Computed values

Formula, Case, Method, Remark, E_mix (reference: SnGeSe2 and SnPbSe2 sheets of the same type) [meV per atom]
Sn2PbGeSe4, sheet, LDA, doubtful, -2.149